Calculated properties

[RPBE on r2SCAN geometries] hexagonal HfB₂ (P6/mmm), Bi dissolved, chemical-potential range limited by precipitation of the pure elements or by vacancies forming spontaneously, without other compounds as competing phases (remark: the same calculation in r2SCAN missed its lab check; may not be converged with the cell's size; this route is in doubt): equilibrium activation energy for diffusion by the Hf vacancy mechanism, relative to its most stable site (Hf-rich limit) = 9.56 eV, equilibrium Ea for Hf-vacancy-assisted diffusion from the ground-state site, B-rich = 6.63 eV